At the rev-vdW-DF2 + harmonic transition-state theory level, inward migration of oxygen at the Al/Ru-terminated (110) surface of RuAl (initial state: most stable subsurface site down to 2.15 Å, final state: most stable site 2.15–4.3 Å deep, moving atom: the most weakly adsorbed of 8 O per cell (10.5 nm⁻²), others remain adsorbed) (remark: not checked against measurements) shows a decadic logarithm of the 200 °C rate coefficient in s⁻¹ of -6.2, a decadic logarithm of the 300 °C rate coefficient in s⁻¹ of -2.8 and a decadic logarithm of the 400 °C rate coefficient in s⁻¹ of -0.5.
According to RPBE + harmonic transition-state theory on rescaled rev-vdW-DF2 geometries and vibrations, H penetration into Mo(100) (most weakly bound H of a 10.1 atoms/nm² adlayer (8 per cell), others left on the surface, from its most stable site ≤2.15 Å deep to the most stable one 2.15–4.3 Å deep, no tunneling) (remark: not checked against measurements) has a decadic logarithm of the 200 °C rate coefficient in s⁻¹ of 8.9, a decadic logarithm of the 300 °C rate coefficient in s⁻¹ of 9.7 and a decadic logarithm of the 400 °C rate coefficient in s⁻¹ of 10.2.
According to RPBE + harmonic transition-state theory on rescaled rev-vdW-DF2 geometries and vibrations, diffusion of subsurface N toward the Al/Ni-terminated NiAl(110) surface (N coverage 5.7 atoms/nm² (4 per cell), most weakly bound atom moving from its most stable subsurface site (depth ≤ 2.15 Å) to its most stable surface site, the rest staying adsorbed) (remark: not checked against measurements) has a decadic logarithm of the 200 °C rate coefficient in s⁻¹ of 2.7, a decadic logarithm of the 300 °C rate coefficient in s⁻¹ of 4.5 and a decadic logarithm of the 400 °C rate coefficient in s⁻¹ of 5.7.